formula; symmetry; method; volume [Å^3/atom]
rhombohedral O₈RuS₂Tl; No. 148; r2SCAN; 13.9
tetragonal BiTe₆Tl₉; No. 87; r²SCAN+rVV10; 32.4
Tl3SmAc2Se6; C2/m; r²SCAN+rVV10; 32.4
tetragonal GePd₆Sb; No. 123; r2SCAN; 15.5